Calculated properties

Within r2SCAN+rVV10, the reaction O-[C4H12NSi]* + HfCl4 → O-HfCl3* + [C4H12NSi]Cl at a full inhibitor layer of bis(dimethylamino)dimethylsilane (bound by SiMe2(NMe2)2 + H* → SiC4H12N* + C2H7N; 0.7 per nm²) on methylated amorphous SiO2 (a model of SiOCH), with 2.8 Si-CH3 and 1.4 OH per nm² (1.45 nm² cell) (remark: one patch of a glass that a learned potential made; the slab may have a lower form) is found to have a reacting Si···Cl separation at the transition state of 2.49 Å, a reacting Hf···O separation at the transition state of 2.15 Å, a reacting Si···O separation at the transition state of 2.20 Å and a reacting Hf···Cl separation at the transition state of 2.53 Å.